* HfTiSi2S8 (space group I-4m2): r2SCAN0 (remark: doubtful: it includes the strain energy of another functional's geometry) ΔH_mix relative to HfSiS4 (I41/amd) and TiSiS4 (I41/amd) 7.873 meV per atom